An In atom (bonded to 6 O, and to O of the surface) of intact adsorbed In(acac)3 on hydroxyl-terminated α-Al2O3(0001) at a bridging OH coverage of 15.3 nm⁻² (coverage 0.73 per nm²) was studied in r2SCAN+rVV10, where its minimum bond distance r_min(In–O) equals 2.14 Å, its max. In-O bond distance equals 2.36 Å, its bond length between adsorbate In and surface O equals 2.22 Å and its vertical position with respect to the top non-H surface atom prior to adsorption equals 2.4 Å.
A surface In atom (bonded to 5 O, and to F of the adsorbate; 0.8 Å below the adsorbate-free surface's top heavy atom; one of 2 alike) beside reacted XeF2 (split into FXe (on O) and F (on In)) on adsorbate-free In2O3(111) in the bixbyite structure (coverage 0.56 per nm²) was studied in r2SCAN+rVV10 (remark: other products may be lower), where its minimum bond distance r_min(In–O) equals 2.12 Å, its max. In-O bond distance equals 2.29 Å and its d(In–F_ads) equals 2.21 Å.